Crystal  Symmetry  System  Functional  Result
Li₂SnSeS₂  Cmc2₁, orthorhombic  (100) surface  r²SCAN  ionization potential 6.2 eV
ordered Hf₂.₅Zr₀.₅N₂  C2/m, monoclinic  (112̄) surface  r²SCAN  surface energy σ 1.7 J/m^2